- SrMgAu2Ga2 in P-3m1: OFR2 density of states within about 0.2 eV of the Fermi level 0.346 states/eV per atom
- Ta<sub>11</sub>W(010) surface in Cmmm, 20.8 Å film: r2SCAN mean distance to the nearest neighbour 2.797 Å, distance between the film's outermost nuclei 18.52 Å, shortest distance between two atoms 2.727 Å
- IrNi<sub>2</sub>(001) surface in I4/mmm, 5.1 Å film: HSE06 (remark: doubtful) density of states within about 0.2 eV of the Fermi level 1.248 states/eV per atom
- AuAgSn<sub>2</sub>(010) surface in P2<sub>1</sub>/m, 6.5 Å film: sX-LDA (remark: doubtful: the k-mesh, or the interpolation on it, may be too coarse) work function 4.42 eV
- Ag5Al, (10-10) film, about 9 Å thick ({11-20} on the underlying hexagonal axes): HSE03 work function 4.23 eV
- CsMgInAs2 in C2/m, (010) surface, 4.4 Å film: AM05 surface energy 0.41 J/m2
- HfNbSn<sub>2</sub>S<sub>8</sub>, freestanding sheet: PBEsol work function 5.72 eV
- Li2AcBS4 in I-42m: PBEsol elastic constant C13 47.26 GPa, elastic constant C33 95.02 GPa, elastic constant C44 33.19 GPa, Poisson's ratio (Hill average) 0.279, longitudinal speed of sound in a polycrystal 5.158 km/s, transverse speed of sound in a polycrystal 2.855 km/s
- AgAlTe<sub>2</sub> (silver aluminium telluride), (010)-oriented film, about 9 Å thick ({110} on the underlying cubic axes), with Se for the outermost Te: HSE06 theoretical band gap 1.90 eV
- ordered Sr<sub>0.5</sub>Ca<sub>0.5</sub>O<sub>2</sub> in C2/m: LDA hole mass (harmonic mean over directions) 1.188 m_e
- ordered Mg<sub>0.5</sub>Zn<sub>0.5</sub>Se in Cm, neutral point defect V<sub>Zn</sub> (site 1 of 3), 24-atom cell: AM05 net spin moment of the cell 1.962 μB, largest spin moment on one atom 0.490 μB
- LaPt<sub>4</sub>CuAl<sub>2</sub> in C2/m: r2SCAN volume 17.4 Å³/atom
- Al<sub>2</sub>Si<sub>2</sub>SO<sub>5</sub> in Cm: Hartree-Fock bulk modulus 158 GPa
- ordered HgSe<sub>0.25</sub>S<sub>0.75</sub> in Cm: LDA volume 25.6 Å³/atom
- Sc<sub>2</sub>ZrN<sub>3</sub>(11-20) surface in P-3m1, 9.5 Å film: r2SCAN mean distance to the nearest neighbour 2.150 Å, distance between the film's outermost nuclei 7.808 Å, shortest distance between two atoms 2.089 Å
- Ba<sub>2</sub>Ag<sub>3</sub>GaSn<sub>4</sub> in P-4m2: PBEsol density of states within about 0.4 eV of the Fermi level 0.400 states/eV per atom
- ordered In<sub>0.5</sub>Ga<sub>0.5</sub>Se<sub>0.5</sub>S<sub>0.5</sub> in Ima2: PET-OMat-S (machine-learned potential) highest zone-centre vibration of the computed cell 333.1 cm⁻¹
- CsNbP<sub>2</sub>O<sub>8</sub> in C2/m, point defect N<sub>O</sub> (site 1 of 3), 1 in 24: r2SCAN net spin moment of the cell 1 μB, largest spin moment on one atom 0.498 μB
- Y<sub>3</sub>Pt<sub>8</sub>Cu in Cm, neutral point defect Y<sub>Pt</sub> (site 1 of 4), 36-atom cell: PBEsol density of states within about 0.4 eV of the Fermi level 0.534 states/eV per atom
- ScRhPt2 in P4/mmm, neutral Pt-on-Sc antisite (Pt_Sc), 32-atom simulation cell: SOGGA11 density of states within about 0.4 eV of the Fermi level 0.862 states/eV per atom
- BaMnCoP2, (100) film, about 8 Å thick: r2SCAN (remark: doubtful) work function 3.47 eV
- Bi<sub>2</sub>S<sub>3</sub>O<sub>12</sub> in C2/c, point defect As<sub>O</sub> (site 1 of 6), 1 in 24: HSE06 (remark: doubtful) theoretical widest gap near the Fermi level 2.440 eV
- Cd<sub>2</sub>ZnSe<sub>3</sub>(110) surface in Cmc2<sub>1</sub>, 4.1 Å film: PBEsol electron affinity 3.64 eV
- La<sub>5</sub>Ta<sub>2</sub>O<sub>12</sub> in C2/m: PBEsol density of states within about 0.4 eV of the Fermi level 0.090 states/eV per atom